First-principles data

Crystal; Symmetry; System; Functional; Result
Cu; Fm-3m; C-N pair (interstitial C and interstitial N), 108-site supercell, 2.81 Å apart, sharing 2 host neighbours, C beside 6 Cu, N beside 6 Cu; r2SCAN; "excess relaxation volume of the pair over the two separated defects combined 0.1 Å3; maximum host-atom displacement 0.19 Å; C Bader charge -0.91 e; closest C-Cu contact 1.87 Å; N Bader charge -1.19 e; closest N-Cu contact 1.88 Å"
Al; Fm-3m; Mn-O pair (Mn on Al's site and interstitial O), 108-site supercell, 2.06 Å apart, sharing no host neighbours, O beside 3 Al; r2SCAN; "excess relaxation volume of the pair over the two separated defects combined 3.1 Å3; maximum host-atom displacement 0.14 Å; Mn Bader charge -0.19 e; closest Mn-Al contact 2.66 Å; distance of the manganese atom from its nominal lattice position 0.22 Å; O Bader charge -1.76 e"